Computed values

InAl4Sb5 [I-4] by HSE06 (remark: doubtful: it includes the strain energy of another functional's geometry) -> formation energy from the elements -0.27 eV atom⁻¹
Ru4Ir5 [#139] by PBEsol -> formation energy from the elements -0.03 eV atom⁻¹
ScAgGe [#189] by r2SCAN -> formation energy from the elements -0.61 eV atom⁻¹
PbCd3Se3S [#8] by r2SCAN -> formation energy from the elements -0.68 eV atom⁻¹
chalcopyrite cadmium silicon arsenide by PET-OMAD-S (machine-learned potential) -> formation energy from the elements -0.10 eV atom⁻¹; vs measured: formation enthalpy -74.5 kJ/mol
orthorhombic lanthanum gallate [#62] by r2SCAN -> formation energy from the elements -3.02 eV atom⁻¹
MgNd2TiO6 [#14] by SevenNet-0+D3(BJ) (machine-learned potential) -> formation energy from the elements -3.35 eV atom⁻¹
NiGa3 [#136] by LDA (remark: doubtful: it includes the strain energy of another functional's geometry) -> formation energy from the elements -0.23 eV atom⁻¹
Ag3GaAl2 [#59] by r2SCAN-L (remark: doubtful: it includes the strain energy of another functional's geometry) -> formation energy from the elements 0.01 eV atom⁻¹
Y6Ru8BiSb [P2/m] by MS-B86bl -> formation energy from the elements -0.23 eV atom⁻¹
Ra2TlTaO6 [#225] by r2SCAN+D3(BJ) (remark: doubtful: it includes the strain energy of another functional's geometry) -> formation energy from the elements -2.66 eV atom⁻¹
MgScCu2Ga2 [#164] by LDA (remark: doubtful: it includes the strain energy of another functional's geometry) -> formation energy from the elements -0.39 eV atom⁻¹
Y3Ir2AgIn3 [P-62m] by MS0 (remark: doubtful: it includes the strain energy of another functional's geometry) -> formation energy from the elements -0.68 eV atom⁻¹
SrLa7 [Immm] by vdW-DF2 (remark: doubtful: it includes the strain energy of another functional's geometry) -> formation energy from the elements 0.05 eV atom⁻¹
CaPb3Ge2O8 [#5] by HSE06 -> formation energy from the elements -1.67 eV atom⁻¹
SrGaAlS4 [#125] by HSE06 -> formation energy from the elements -1.47 eV atom⁻¹
Zr6Mn7 [#166] by MACE-MPA-0 (machine-learned potential) -> formation energy from the elements -0.10 eV atom⁻¹
ZrNiBi [Cmcm], sheet, 1 layer by r2SCAN+D3(BJ) -> formation energy from the elements -0.33 eV atom⁻¹
CaZr2TeO8 [#65] by MACE-MPA-0 (machine-learned potential) -> formation energy from the elements -2.69 eV atom⁻¹
PtSe [#84] by r2SCAN -> formation energy from the elements -0.38 eV atom⁻¹
Ba2CuO4 [I4/mmm] by r2SCAN+D3(BJ)-ATM -> formation energy from the elements -1.98 eV atom⁻¹
CoNiAl [#109] by MACE-MPA-0 (machine-learned potential) -> formation energy from the elements -0.34 eV atom⁻¹
CsHSe [#11] by r2SCAN -> formation energy from the elements -0.85 eV atom⁻¹; vs measured: CsHSe (Pm-3m): formation enthalpy -36.7 kcal/mol (298 K)
SrMgP2O7 [C2] by PBEsol -> formation energy from the elements -2.73 eV atom⁻¹